Task: estimate the PBEsol ΔSCF on r²SCAN+rVV10 geometries result for a surface Ga atom (bonded to 3 N, and to F of the adsorbate; 0.2 Å below the adsorbate-free surface's top heavy atom) beside reacted hexafluoroacetylacetone (enol) (split into C5HF6O2 (on Ga and N) and H (on N)) on pristine GaN(101̄0) (coverage 1.01 per nm²) (remark: its lab check passed, but had no case like this; other products may be lower).
Answer: ΔBE(Ga 2p3/2) vs. the substrate peak 1.29 eV

Task: estimate the HSE06 ΔSCF on r²SCAN+rVV10 geometries result for a Ga atom (in CH4GaO; bonded to O and C, and to 2 O of the surface) of the adsorbed product of the step O-GaMe2* + H2O → O-GaMe(OH)* + CH4 (earlier: GaMe3 binds at O-H and loses Me as CH4) on hydroxyl-terminated beta-Ga₂O₃ (010) surface carrying 5.8 OH/nm² at terminal sites and 5.8 OH/nm² at bridging sites (coverage 0.73 per nm²) (remark: not checked against measurements; the product may have lower forms).
Answer: Ga 2p3/2 core-level shift (CLS) from gallium coordinated to 3 C in an isolated GaMe3 molecule -0.08 eV